Simulation summary

PET-OMat-S (machine-learned potential) run on IrRhCoAl3 [P4mm] finished: B0 = 196 GPa
r²SCAN run on Pd4S [P-421c] finished: B0 = 157 GPa